Computed values

Compound & Space group & Case & Theory & Remark & Result \\
\hline
ScTi$_{2}$Ru$_{3}$ & P4/mmm, no. 123 & (110) slab & PBEsol & - & WF 4.31 eV \\
MgBe$_{2}$O$_{3}$ & Imm2, no. 44 & - & HSEsol & - & calculated E$_{g}$ 6.87 eV \\
GaAsSe & R$\bar{3}$m, no. 166 & - & r2SCAN+rVV10 & - & volume per atom 24.8 Å^3/atom \\
CaSmFeO$_{4}$ & Aem2, no. 39 & - & r2SCAN+U & - & theoretical density 5.83 g/cm^3; energy relative to the most stable decomposition products 52 meV atom⁻¹ \\
Sr3C6F5 & P-6m2 & - & r²SCAN & - & absolute reflectance anisotropy between polarizations at 633 nm 79 points; mean imaginary relative permittivity ε″ due to interband transitions in the 800–2500 nm range 0.1; volume-normalized absorption cross-section of a small spherical particle in water, averaged over λ = 700–1350 nm 43.7 μm² per μm³; volume-normalized absorption cross-section of a small spherical particle in water, averaged over λ = 400–700 nm 5.6 μm² per μm³ \\
ZnCoS$_{2}$ & R3m, no. 160 & temperature: 300 & Boltzmann equation in r2SCAN+rVV10 & without scattering by spins & mean phonon thermal conductivity κ$_{ph}$ at 300 K calculated using r2SCAN with van der Waals corrections 46.5 W/(m K); lowest directional κ$_{L}$ at 300 K (r2SCAN, phonon BTE) 43.88 W/(m K); max/min LTC anisotropy at 300 K (DFT-r2SCAN + BTE) 1.09 \\
LiAl$_{3}$SiSb$_{2}$ & P3m1, no. 156 & - & r²SCAN & - & clamped-ion permittivity ε$_{∞}$ computed with the r2SCAN functional 11.32 \\
CoZn & C222$_{1}$, no. 20 & - & r²SCAN & - & theoretical density 8.43 g/cm^3; energy relative to the most stable decomposition products 32 meV atom⁻¹; cohesion energy 3.12 eV/atom; DOS at E$_{F}$ 0.49 per eV per atom \\